V₇TiO₁₆ in Pm, No. 6 was studied in r2SCAN, where its average volume per atom equals 11 Å³ per atom.
W₆GdLa₃O₂₄ in C2, No. 5 was studied in r2SCAN, where its average volume per atom equals 15 Å³ per atom.
Within r2SCAN, Mo₂GeN in P-6m2, No. 187 is found to have an average volume per atom of 13 Å³ per atom.
Within r2SCAN, CdMgAgTlSe₄ in P222₁, No. 17 is found to have an average volume per atom of 28 Å³ per atom.
Al₅BaSi₂ in P4/mmm, No. 123 was studied in PBEsol, where its average volume per atom equals 20 Å³ per atom.
Within HSE06, WMnLaKO₆ in P2₁, No. 4 is found to have an average volume per atom of 13 Å³ per atom.
Within r2SCAN+rVV10, TlIn2F7 in Immm is found to have an average volume per atom of 15 Å³ per atom.
Within revTPSS, Co₂Cr in P6₃/mmc, No. 194 is found to have an average volume per atom of 10 Å³ per atom.
Within r2SCAN+rVV10, Sn₂₀Cu₁₉I in P-3m1, No. 164 is found to have an average volume per atom of 19 Å³ per atom.
Within r2SCAN, Ti₃Sc₂O₉ in C2/c, No. 15 is found to have an average volume per atom of 11 Å³ per atom.
InZn₂HgCuS₅ in P1, No. 1 was studied in r2SCAN, where its average volume per atom equals 21 Å³ per atom.
Tc₂Si in I4/mmm, No. 139 was studied in r2SCAN, where its average volume per atom equals 13 Å³ per atom.